Computed values

We ran ωB97M-V/C-PCM//B3LYP-D4 on the aqueous cleavage of the Si-Si bond of SiH2(OH)-SiF3 (a cluster model of silicon) by F⁻ (3 further explicit waters, etchant at 1 mol/L, associative path) (remark: this method missed its lab check; the change with temperature is unreliable) and found that its base-10 logarithm of the per-bond Eyring rate in s⁻¹ at 80 °C and an etchant concentration of 1 mol L⁻¹ is 7.7.
When Si–Si oxidation in SiH(SiH₃)(OH)–SiH₃ (Si cluster model) by CH3COOOH(aq) (3 further explicit waters, etchant at 1 mol/L, multistep oxidation) is calculated with LC-ωPBE-D3(BJ)/SMD//B3LYP-D4 (remark: this method missed its lab check; the change with temperature is unreliable), the base-10 logarithm of the per-bond Eyring rate in s⁻¹ at 80 °C and an etchant concentration of 1 mol L⁻¹ is -3.9.